Calculations on BaSrAgBi [F-43m] (ε_biax = -1% in the (111) plane) with LAK yield a volume of 37 Å3/atom.